{"compound": "BaYCu₂O₅ (barium yttrium copper oxide)", "space_group": "P4/mmm", "system": "-2.25% biaxial strain in (001), no Poisson relaxation", "method": "r²SCAN", "remark": "doubtful", "elastic strain energy [meV atom⁻¹]": 18.77}
{"compound": "CaZnO2", "space_group": "P3m1", "system": "-4.5% biaxial strain in the (11-20) plane", "method": "MACE-MPA-0 (machine-learned potential)", "elastic strain energy [meV atom⁻¹]": 13.67, "mean in-plane stress σ∥ (positive = tensile) [GPa]": -2.563}
{"compound": "wurtzite AlSb", "system": "-2.25% strain applied along the [0001] axis", "method": "r²SCAN+D3(BJ)", "elastic strain energy [meV atom⁻¹]": 5.499, "uniaxial stress σ (positive in tension) [GPa]": -2.592}
{"compound": "BaSrZr2O6", "space_group": "Amm2", "system": "+2.4% biaxial strain in the (100) plane", "method": "MACE-MPA-0 (machine-learned potential)", "elastic strain energy [meV atom⁻¹]": 14.36, "mean in-plane stress σ∥ (positive = tensile) [GPa]": 5.721}
{"compound": "TiSiO4", "space_group": "F-43m", "system": "+3.6% shear strain between [110] and [001]", "method": "GGA-PBEsol", "remark": "doubtful: it includes the strain energy of another functional's geometry", "elastic strain energy [meV atom⁻¹]": 2.989}
{"compound": "Mo-Ag compound Mo₇Ag", "space_group": "C2/m", "system": "(001)-plane biaxial strain: +2%", "method": "EAM (force field)", "elastic strain energy [meV atom⁻¹]": 14.73, "mean in-plane stress σ∥ (positive = tensile) [GPa]": 7.215}
{"compound": "Cs₂SrV₄O₁₂ (cesium strontium vanadium oxide)", "space_group": "P4/mmm", "system": "+3% strain applied along the [001] axis", "method": "MACE-MPA-0+D3(BJ) (machine-learned potential)", "elastic strain energy [meV atom⁻¹]": 3.145, "uniaxial stress σ (positive in tension) [GPa]": 1.725}
{"compound": "Al2GaP3", "space_group": "Cc", "system": "+3% biaxial strain in the (001) plane, other dimensions held", "method": "PET-MAD-S 1.6 (machine-learned potential)", "elastic strain energy [meV atom⁻¹]": 21.33, "mean in-plane stress σ∥ (positive = tensile) [GPa]": 5.270}
{"compound": "Ti₂NbVS₈ (titanium niobium vanadium sulfide)", "space_group": "Pmmm", "system": "shear strain of +3% between the [010] and [100] directions", "method": "SevenNet-0 (machine-learned potential)", "elastic strain energy [meV atom⁻¹]": 2.031, "σ_shear [GPa]": 1.104}
{"compound": "AlIn₃O₆ (aluminum indium oxide)", "space_group": "R3", "system": "(0001)-plane biaxial strain: +1.6%", "method": "GGA-PBE", "elastic strain energy [meV atom⁻¹]": 6.404, "mean in-plane stress σ∥ (positive = tensile) [GPa]": 5.452}
{"compound": "BaPbZr2O6", "space_group": "Pmm2", "system": "+3% biaxial strain in the (001) plane, other dimensions held", "method": "DFT-LDA", "elastic strain energy [meV atom⁻¹]": 26.72, "mean in-plane stress σ∥ (positive = tensile) [GPa]": 9.589}
{"compound": "TiO₂ (titanium oxide)", "space_group": "Pnma", "system": "shear strain of +1.5% between the [100] and [001] directions", "method": "GGA-PBEsol", "elastic strain energy [meV atom⁻¹]": 0.255, "σ_shear [GPa]": 0.358}
{"compound": "Cd3Hg2Zn2Te7", "space_group": "R3m", "system": "+2.25% biaxial strain in the (0001) plane", "method": "Stillinger-Weber (force field)", "elastic strain energy [meV atom⁻¹]": 8.411, "mean in-plane stress σ∥ (positive = tensile) [GPa]": 1.822}
{"compound": "Cu-Cd compound CuCd", "space_group": "Pm3̄m", "system": "+1.5% biaxial strain in (001), no Poisson relaxation", "method": "PET-OMat-S (machine-learned potential)", "elastic strain energy [meV atom⁻¹]": 3.859, "mean in-plane stress σ∥ (positive = tensile) [GPa]": 2.441}
{"compound": "Na6S5O", "space_group": "P31m", "system": "+2.4% biaxial strain in the (0001) plane", "method": "PET-OMAD-S (machine-learned potential)", "elastic strain energy [meV atom⁻¹]": 4.592, "mean in-plane stress σ∥ (positive = tensile) [GPa]": 1.439}
{"compound": "PbSnSTe", "space_group": "R3m", "system": "(0001)-plane biaxial strain: -1.2%", "method": "GGA-PBEsol", "elastic strain energy [meV atom⁻¹]": 1.918, "mean in-plane stress σ∥ (positive = tensile) [GPa]": -0.886}